| formula | system | functional | remark | result |
|---|---|---|---|---|
| an O vacancy near the interface of amorphous HfO2 on monolayer WSe2 | 4.6 Å into the amorphous HfO2 from interface 1, at a site bonded to 4 Hf | HISS | one site in one model; a metastable level in HSE06; the same calculation in HSE06 missed its lab check | transition level above valence band of monolayer WSe2 (+1/0) 1.67 eV |
| O vacancy near the interface of a-Al2O3 on ML WSe2 | d = 2.1 Å from interface 1 into a-Al2O3, local coordination 3 × Al | r²SCAN+rVV10 | one site in one model; not converged with the cell's size; a lower structure may be missing; the same calculation in HSE06 missed its lab check | transition level above valence band of monolayer WSe2 (+2/0) 1.40 eV |